Simulation summary

Fe$_{3}$AlSiGe (space group No. 51), 2 + 2 superlattice by r²SCAN → average distance between Ge and its 8 nearest neighbours 2.422 angstrom